Formula	Symmetry	Functional	Remark	Formation energy per atom [eV/atom]
CoRuP2	P21/m	MACE-MPA-0 (machine-learned potential)	-	-0.5
monoclinic SbNSe	P21/c	r²SCAN+D3(BJ)	doubtful: it includes the strain energy of another functional's geometry	-0.1
Ir2Co2NiAl5	P2/m	r2SCAN	-	-0.8
orthorhombic HfZr2PtAu2Al3	Amm2	LAK	doubtful: it includes the strain energy of another functional's geometry	-0.8
Mo2Co2IrSi4	Cm	LDA	doubtful: it includes the strain energy of another functional's geometry	-0.4
LaCe2Fe3Ge9	Fmm2	vdW-DF2	doubtful: it includes the strain energy of another functional's geometry	-0.3
monoclinic RhAsP	P21/c	optPBE-vdW	doubtful: it includes the strain energy of another functional's geometry	-0.5
trigonal In2Ga4P3Sb3	P3m1	PBEsol	-	-0.1